Q: What does transition-state theory on HSE06-D3(BJ)//r2SCAN+rVV10 give for the reaction MoOCl4 → MoOCl2* + Cl* + Cl* (in which further bonds part too, opening one of the surface's Si-O bonds) on dried amorphous SiO2, with strained, exposed Si and 1.4 free OH per nm² (1.45 nm² cell, gas at 10 Pa) (remark: r2SCAN+rVV10 missed its lab check on sticking probabilities; a lower path may exist; one patch of a glass that a learned potential made; other bonds change too; the slab has a lower form; with estimated vibrations)?
A: The base-10 logarithm of the per-site net rate in s⁻¹ at 150 °C, assuming no competing reactions is 4.2, the base-10 logarithm of the per-site net rate in s⁻¹ at 250 °C, assuming no competing reactions is 4.2, the base-10 logarithm of the per-site net rate in s⁻¹ at 350 °C, assuming no competing reactions is 4.1 and the base-10 logarithm of the per-site net rate in s⁻¹ at 450 °C, assuming no competing reactions is 4.0.